SrCo<sub>2</sub>O<sub>3</sub> [Cmmm], +3.38% [001]/[010] shear strain
functional: r2SCAN
near-Fermi-level density of states (DOS, window half-width ≈ 0.2 eV): 0.410 states/eV per atom
spin polarization ratio near the Fermi energy: -47.65 %
E(ε) − E(0): 0.860 meV per atom
shear stress component: 0.625 GPa

Mn<sub>3</sub>FePt<sub>4</sub> [P4/mmm]
functional: PBEsol
remark: not the ground state
near-Fermi-level density of states (DOS, window half-width ≈ 0.2 eV): 0.757 states/eV per atom
spin polarization ratio near the Fermi energy: -7.61 %
maximum atom-resolved spin moment: 3.653 μ_B
E<sub>MAE</sub> (easy axis > 0): 1.981 meV per atom
magnetocrystalline anisotropy energy per unit volume (positive values favor an easy axis): 22.51 MJ/m³
orbital magnetic moment of the most magnetic element: 0.036 μ_B

FrCrTe2 [R-3m, no. 166], fixed FrCrSe2 cell
functional: PBEsol
near-Fermi-level density of states (DOS, window half-width ≈ 0.2 eV): 0.149 states/eV per atom
spin polarization ratio near the Fermi energy: 30.63 %
G<sub>Hill</sub>: 30.04 GPa
aggregate Young's modulus Y (VRH): 80.40 GPa
elastic constant C<sub>11</sub>: 117.7 GPa
elastic constant C<sub>12</sub>: 49.30 GPa

Y<sub>2</sub>Ni<sub>4</sub>In<sub>3</sub> [P-3m1]
functional: AM05
near-Fermi-level density of states (DOS, window half-width ≈ 0.2 eV): 0.644 states/eV per atom

Cu2Sn [P63/mmc]
functional: vdW-DF-C09
near-Fermi-level density of states (DOS, window half-width ≈ 0.2 eV): 0.280 states/eV per atom

In<sub>2</sub>Cu<sub>3</sub>SnSb<sub>3</sub> [Cm]
functional: r2SCAN
near-Fermi-level density of states (DOS, window half-width ≈ 0.2 eV): 0.442 states/eV per atom

Ti<sub>2</sub>Sn [P6<sub>3</sub>/mmc], -1.2% isotropic strain within the (10-10) plane
functional: N12
near-Fermi-level density of states (DOS, window half-width ≈ 0.2 eV): 0.621 states/eV per atom
E(ε) − E(0): 4.719 meV per atom
direction-averaged in-plane stress σ<sub>ip</sub> (positive for tension): -3.239 GPa

ZrMnPd<sub>6</sub> [P4/mmm]
functional: HSE06
near-Fermi-level density of states (DOS, window half-width ≈ 0.2 eV): 0.293 states/eV per atom
spin polarization ratio near the Fermi energy: -8.53 %
maximum atom-resolved spin moment: 4.539 μ_B

TiMoCo<sub>3</sub>Pt<sub>3</sub> [P-4m2], -0.75% isotropic strain within the (001) plane
functional: PBEsol
near-Fermi-level density of states (DOS, window half-width ≈ 0.2 eV): 0.943 states/eV per atom
spin polarization ratio near the Fermi energy: -40.53 %
maximum atom-resolved spin moment: 1.340 μ_B
E(ε) − E(0): 1.905 meV per atom
direction-averaged in-plane stress σ<sub>ip</sub> (positive for tension): -2.979 GPa

V<sub>2</sub>Cu<sub>3</sub>Pd<sub>3</sub> [Fmmm]
functional: PBEsol
near-Fermi-level density of states (DOS, window half-width ≈ 0.2 eV): 1.090 states/eV per atom
spin polarization ratio near the Fermi energy: 86.50 %
G<sub>Hill</sub>: 63.47 GPa
aggregate Young's modulus Y (VRH): 170.4 GPa
maximum atom-resolved spin moment: 1.991 μ_B
ν<sub>H</sub>: 0.342

MoMn<sub>2</sub>Al<sub>5</sub> [I4/mmm]
functional: r2SCAN
near-Fermi-level density of states (DOS, window half-width ≈ 0.2 eV): 0.433 states/eV per atom
spin polarization ratio near the Fermi energy: 19.20 %
maximum atom-resolved spin moment: 2.802 μ_B

AgAuNiSn [P3m1], at 2.5 GPa
functional: HSEsol
near-Fermi-level density of states (DOS, window half-width ≈ 0.2 eV): 0.258 states/eV per atom
average v<sub>F</sub>: 5.819 10⁵ m/s

Ta2Nb2VC5 [R3m], +1.5% biaxial strain in the (0001) plane
functional: r2SCAN
near-Fermi-level density of states (DOS, window half-width ≈ 0.2 eV): 0.366 states/eV per atom
direction-averaged in-plane stress σ<sub>ip</sub> (positive for tension): 8.500 GPa

Ni<sub>2</sub>In<sub>3</sub> [P-3m1], uniaxial [0001] strain of -1.2%
functional: HSE06
near-Fermi-level density of states (DOS, window half-width ≈ 0.2 eV): 0.259 states/eV per atom

Ti5TaSb2 [P-4m2], -1% uniaxial strain along [001]
functional: PBEsol
remark: doubtful: the average over energy may be far from the value at the Fermi level itself, and can even change the other way
near-Fermi-level density of states (DOS, window half-width ≈ 0.2 eV): 1.544 states/eV per atom

CsCl-type IrAl, at a pressure of 16 GPa
functional: AM05+SOC
near-Fermi-level density of states (DOS, window half-width ≈ 0.2 eV): 0.228 states/eV per atom
average v<sub>F</sub>: 4.655 10⁵ m/s

Ni5GaAs [P4/mmm]
functional: HSE06
near-Fermi-level density of states (DOS, window half-width ≈ 0.2 eV): 0.104 states/eV per atom

CeCu2Al3 [P6/mmm]
functional: HSE06
near-Fermi-level density of states (DOS, window half-width ≈ 0.2 eV): 0.233 states/eV per atom
spin polarization ratio near the Fermi energy: 3.41 %
maximum atom-resolved spin moment: 0.985 μ_B

B<sub>4</sub>N<sub>3</sub>Sb [Amm2]
functional: r2SCAN
near-Fermi-level density of states (DOS, window half-width ≈ 0.2 eV): 0.159 states/eV per atom

ZrAlNi6 [P4/mmm]
functional: AM05
near-Fermi-level density of states (DOS, window half-width ≈ 0.2 eV): 0.801 states/eV per atom

NiCo2CuSn2 [Immm]
functional: PBEsol
near-Fermi-level density of states (DOS, window half-width ≈ 0.2 eV): 1.043 states/eV per atom
spin polarization ratio near the Fermi energy: -6.30 %
maximum atom-resolved spin moment: 0.211 μ_B

IrPtPdSi<sub>3</sub> [P4mm], at a pressure of 20 GPa
functional: LDA
near-Fermi-level density of states (DOS, window half-width ≈ 0.2 eV): 0.504 states/eV per atom

ZrAu<sub>6</sub>Al [P4/mmm]
functional: HSE06
near-Fermi-level density of states (DOS, window half-width ≈ 0.2 eV): 0.408 states/eV per atom

ScPd2Cd [Fm-3m]
functional: revTPSS
near-Fermi-level density of states (DOS, window half-width ≈ 0.2 eV): 0.574 states/eV per atom
average v<sub>F</sub>: 6.300 10⁵ m/s